First-principles data

crystal; symmetry; case; functional; remark; relative energy ΔE with respect to the most favorable terrace site [eV]
elemental ruthenium; P6₃/mmc, no. 194; N adatom on the (0001) surface, unreconstructed, with the B step (close-packed, with a triangular microfacet), on the vicinal (01-19) surface with terraces 10.5 Å wide on average, between A and B steps in turn, one N per 8.1 Å of step, with N at the step, bonded to 2 Ru of the step's edge; RPBE on rescaled PBEsol geometries; not checked against measurements; 0.32